Simulation summary

Task: estimate the PBE+D3(BJ) result for a two-dimensional crystal of TaWSe4 [C2/m, no. 12] (number of layers: 1).
Answer: energy of formation -0.55 eV/atom

Task: estimate the rSCAN result for a sheet of CrSiTeS2 (remark: not the ground state; doubtful: it includes the strain energy of another functional's geometry).
Answer: energy of formation -0.62 eV/atom

Task: estimate the DFT-PBEsol result for Co2Cu [P-3m1, no. 164].
Answer: energy of formation 0.08 eV/atom

Task: estimate the DFT (LDA) result for Ge3As4 [P-43m, no. 215].
Answer: energy of formation 0.03 eV/atom

Q: What does PET-OMAD-S (machine-learned potential) give for Ge5Si2C [P3m1, no. 156]?
A: The energy of formation is 0.31 eV/atom.

Q: What does PBEsol+D3 give for InGa2P3 [P3m1] (remark: doubtful: it includes the strain energy of another functional's geometry)?
A: The energy of formation is -0.31 eV/atom.

Task: estimate the DFT-PBEsol result for ordered Mg0.25Zn0.625Cd0.125O [P1, no. 1].
Answer: energy of formation -1.71 eV/atom

Task: estimate the DFT-PBEsol result for GeSb2S2Te2 [R3m, no. 160] (remark: doubtful: it includes the strain energy of another functional's geometry).
Answer: energy of formation -0.16 eV/atom

Q: What does PBE+D3(BJ) give for GeSSe [P3m1, no. 156]?
A: The energy of formation is -0.25 eV/atom.

Task: estimate the DFT-PBEsol result for Na2HF [P4/mmm, no. 123].
Answer: energy of formation -1.46 eV/atom

Task: estimate the DFT-r2SCAN result for ordered InP0.5As0.5 [Cm, no. 8].
Answer: energy of formation -0.38 eV/atom

Q: What does DFT-PBEsol give for Co3Au [Pm-3m, no. 221]?
A: The energy of formation is 0.17 eV/atom.

Q: What does DFT (LDA) give for ordered InAs0.75Sb0.25 [Pmm2, no. 25]?
A: The energy of formation is -0.19 eV/atom.

Task: estimate the SevenNet-l3i5 (machine-learned potential) result for Sr2Ca2Al6O13 [Fmm2, no. 42].
Answer: energy of formation -3.03 eV/atom

Q: What does DFT-PBE give for Hf3SnSi2Ge2O16 [Pmm2, no. 25]?
A: The energy of formation is -2.41 eV/atom.

Q: What does PET-MAD-S 1.6 (machine-learned potential) give for PbCl2-type ThS2 [Pnma]?
A: The energy of formation is -2.38 eV/atom.
Experiment gives it a formation enthalpy of -626.3 kJ/mol (298 K).